DFT results

A V$_{Bi}$ center in Ba$_{2}$MgBiSb [No. 36] was studied in r²SCAN+rVV10 with HSE06 band edges, where its zero-phonon line energy E$_{ZPL}$ for capture of a hole by the defect with charge 0 equals 0.91 eV, its relaxation energy E$_{rel}$ (hole capture, initial charge 0) equals 0.22 eV, its mean phonon energy of the q → q + 1 hole-capture transition with q = 0 equals 18 meV, its lower bound on the Huang–Rhys factor S for hole capture in charge state 0 equals 12.3, its classical hole capture barrier from the configuration coordinate diagram (initial charge 0) equals 0.53 eV and its vertical emission energy for radiative hole capture by the 0 state equals 0.69 eV.